[PBEsol] cubic Y3Al (Pm-3m, #221), (111) surface plane, 5.4 Å thick film: calculated band gap = 0.0 eV
[LDA] MgY2Se3, (001) film, about 9 Å thick (on the ordered crystal's own axes): calculated band gap = 0.0 eV